Ta5Nb in P2/m was studied in r2SCAN+rVV10, where its density of states N(E) averaged over approximately E_F ± 0.2 eV equals 1.243 states/eV per atom.

SrCaRu₂O₆ in Imm2 (uniaxial strain ε = +1% along [100]) was studied in WC, where its density of states N(E) averaged over approximately E_F ± 0.2 eV equals 0.521 states/eV per atom, its spin polarization near the Fermi level equals -27.95 % and its maximum local spin moment equals 1.216 μ_B.

Within GGA-PBEsol, a two-dimensional structure of IrAsI (biaxial strain ε_∥ = -1.5%) is found to have a density of states N(E) averaged over approximately E_F ± 0.2 eV of 0.848 states/eV per atom.

Within LDA, Zn₂PI in R-3m is found to have a density of states N(E) averaged over approximately E_F ± 0.2 eV of 0.264 states/eV per atom and an avg. Fermi velocity v_F of 5.642 10⁵ m/s.

ScAuGe in P6₃mc (at a pressure of 15 GPa) was studied in GGA-PBEsol (remark: doubtful), where its density of states N(E) averaged over approximately E_F ± 0.2 eV equals 0.194 states/eV per atom.

LiAg₂Pb in Fm-3m (cell parameters taken from LiAg₂Sn) was studied in GGA-PBE, where its density of states N(E) averaged over approximately E_F ± 0.2 eV equals 0.239 states/eV per atom and its avg. Fermi velocity v_F equals 10.70 10⁵ m/s.

ZrWS4 in P2/m (at 1.5 GPa) was studied in rev-vdW-DF2, where its density of states N(E) averaged over approximately E_F ± 0.2 eV equals 0.513 states/eV per atom.

MnFeNi₆ in P4/mmm was studied in r²SCAN, where its density of states N(E) averaged over approximately E_F ± 0.2 eV equals 0.491 states/eV per atom, its spin polarization near the Fermi level equals -45.08 % and its maximum local spin moment equals 3.677 μ_B.